Computed values

| Crystal | Space group | Method | Result | measured |
|---|---|---|---|---|
| YAlO3 | R-3c | vdW-DF-cx | enthalpy of formation -3.70 eV atom⁻¹ | YAlO3 (perovskite, Pnma): formation enthalpy = -1813.4 kJ/mol (298 K) |
| Al2SrSi2 | P-3m1, No. 164 | PBE | ρ × λ parallel to the c axis 188.2 10⁻¹⁶ Ω m² | - |